Calculated properties

crystal & space group & theory & result \\
\hline
Ga2ZrSe4 & R3m & HSE06 hybrid DFT & theoretical least direct gap 1.88 eV; theoretical band gap with spin-orbit coupling 1.01 eV; density 4.64 g/cm³; energy above competing phases 1 meV/atom \\
Li2GeSe2S & Cmc21 & HSE06 hybrid DFT & theoretical least direct gap 2.95 eV; theoretical band gap with spin-orbit coupling 2.74 eV \\
orthorhombic CsNaLu2Te4 & No. 63 & HSE06 hybrid DFT & theoretical least direct gap 2.14 eV; theoretical band gap with spin-orbit coupling 1.53 eV \\
monoclinic TlGd2CuO4 & No. 11 & r²SCAN+U+rVV10 & theoretical least direct gap 2.08 eV \\
cubic Mg13Ti3O14 & No. 221 & HSE06 hybrid DFT & theoretical least direct gap 1.58 eV \\
orthorhombic CaScGaO4 & No. 62 & HSE06 hybrid DFT & theoretical least direct gap 5.46 eV; density 4.07 g/cm³; energy above competing phases 41 meV/atom \\
cubic Sr6Si2O9Te & No. 225 & HSE06 hybrid DFT & theoretical least direct gap 5.24 eV; theoretical band gap with spin-orbit coupling 5.08 eV; density 4.28 g/cm³; energy above competing phases 105 meV/atom \\
monoclinic RuOsTe4 & No. 10 & HSE06 hybrid DFT & theoretical least direct gap 1.57 eV; theoretical band gap with spin-orbit coupling 1.00 eV \\